[r2SCAN meta-GGA] cubic FeMnCrSi (F-43m, no. 216): mean atomic volume = 10.8 Å³/atom
[r2SCAN+rVV10] rhombohedral SrCs6Br8 (R-3, no. 148): electron effective mass for density of states calculations = 0.41 m_e, N_c at 300 K = 6.5e+18 cm⁻³, energy separation to the next conduction band = 0.98 eV, hole effective mass m_h* = 8.5 m_e, hole DOS mass m_dh = 11 m_e, effective DOS N_v (T = 300 K) = 9.2e+20 cm⁻³